Calculated properties

formula	space group	method	tuned SR EXX fraction [%]	Wannier spread Ω of the orbital used for tuning [Å²]
Cd(SH)Br	P63mc, No. 186	an optimally tuned hybrid (PBE-based)	37.7	2.19
BaSbF5	Pbcm, No. 57	an optimally tuned hybrid (PBE-based)	47.7	4.09
Ba4Zr3O10	I4/mmm, No. 139	an optimally tuned hybrid (PBE-based)	24.1	1.56
SrScIO6	P-31c	an optimally tuned hybrid (PBE-based)	28.4	1.34
LaS2	Pnma	an optimally tuned hybrid (PBE-based)	29.7	2.58
olivine-type Ca2GeS4	-	an optimally tuned hybrid (PBE-based)	34.6	2.01
defect chalcopyrite zinc aluminum telluride	-	an optimally tuned hybrid (PBE-based)	34.7	3.38
SrCuScTe3	Cmcm, No. 63	an optimally tuned hybrid (PBE-based)	33.5	3.09